Simulation summary

compound	system	method	remark	result
near-interfacial H_i defect in an a-HfO2/a-SiO2 stack	on the a-HfO2 side, 1.8 Å from interface 1, bonds: 1 O at charge +1, 2 Hf at charge -1	TASK	one site in one model; a metastable level in HSE06; the H stays a proton, with its electrons on the stack's own atoms; not converged with the cell's size; its depth differs with its charge; the same calculation in HSE06 missed its lab check	transition level above valence band of amorphous HfO2 (+1/0) 4.56 eV
an O vacancy near the interface of amorphous HfO2 on amorphous Al2O3	0.9 Å into the amorphous Al2O3 from interface 1	HISS	one site in one model; a lower structure may be missing; the same calculation in HSE06 missed its lab check	transition level above valence band of amorphous HfO2 (+2/0) 4.32 eV